Computed values

Cs$_{2}$TlZrOF$_{5}$ in I4mm, no. 107 / r2SCAN / magnitude of C$_{Q}$(O): 1.60 MHz / highest-frequency O NQR line: 0.481 MHz